Hf on Ga's site next to a vacancy of Ga in β-Ga2O3 (C2/m) (on the Ga site with 4 O neighbours at a mean 1.84 Å and the Ga site with 4 O neighbours at a mean 1.84 Å, net spin 2 μB at charge +2 and 1 μB at charge +1) was studied in DD-r²SCAN (remark: one charge is never the lowest (negative U); the pair isn't bound at some charges), where its total mass-weighted distortion ΔQ (+2/+1) equals 6.98 amu^½ Å and its ΔR_max between charge states +2 and +1 equals 0.69 Å.

An F atom (bonded to Hf of the surface) of reacted ClF3 (split into ClF2 (on Hf) and F (on Hf)) on amorphous HfO₂ with 6.7 F atoms/nm² (adsorbed at a surface density of 0.84 × 10¹⁴ per cm²) was studied in r²SCAN ΔSCF on r²SCAN+rVV10 geometries (remark: its lab check passed, but had no case like this; one small patch, and a learned potential made the glass; the surface is metastable, as it has a lower form; other products may be lower), where its BE(F 1s) relative to E_vac of the surface prior to adsorption (single-line experimental calibration) equals 689.75 eV.